| compound | symmetry | system | theory | remark | result |
|---|---|---|---|---|---|
| Cs2TcBr6 | - | slab cut parallel to the (110) plane, thickness ≈ 11 Å, indices referred to the ordered cell, Cl substituted for the outermost Br | DFT-r2SCAN | - | density of states N(E) averaged over approximately EF ± 0.2 eV 1.534 states/eV per atom |
| NiBi4 | P4/nbm | (100) surface, 6.5 Å film | DFT-HSE06 | - | workfunction 3.94 eV |
| Cd8S4SeTe3 | #6 | phosphorus-on-sulfur substitution (site 2 of 4), 1 out of 8 | r2SCAN+D4 | - | computed largest gap near EF 0.708 eV; computed E_gap (HOMO-LUMO) 0.000 eV |
| Hg2SSe | I-42d | neutral Hg vacancy, 32-atom cell, from the pure elements | DFT-HSE06 | doubtful: it includes the strain energy of another functional's geometry | E_f 3.00 eV |
| IrCoCuAl | #216 | - | SevenNet-0 (machine-learned potential) | - | ΔEf -0.29 eV per atom |
| La2Zn4GaAl3 | #21 | hafnium-on-lanthanum substitution, 1 out of 6 | vdW-DF3-opt2 | doubtful: it includes the strain energy of another functional's geometry | substitution energy E_sub 2.24 eV |
| Ag2WSe4 | - | sheet | DFT-HSE06 | - | electron affinity χ 3.73 eV |
| FeZnO3 | #148 | indium-on-zinc substitution, 1 out of 8 | r2SCAN+rVV10 | - | net spin magnetisation per cell 33 Bohr magnetons |
| BaAs3 | P21/c | (001) surface, 8.5 Å film | r2SCAN+D3(BJ)-ATM | - | electron affinity χ 3.25 eV |
| sodium trithiophosphate | #36 | - | PBE0-1/3 | - | computed largest gap near EF 5.438 eV; computed E_gap (HOMO-LUMO) 5.438 eV |
| Ta2MoGa2 | P4/mbm | - | PET-OMAD-S (machine-learned potential) | - | single-crystal elastic constant C44 142.7 GPa; Poisson's ratio (Voigt–Reuss–Hill average) 0.278; isotropic aggregate VP 5.131 km s⁻¹; polycrystalline transverse sound velocity 2.847 km s⁻¹; elastic Debye temperature θD 376.8 K |
| NbO2I | Pnma | sheet, 1 layer | r2SCAN+rVV10 | - | electron affinity χ 4.78 eV |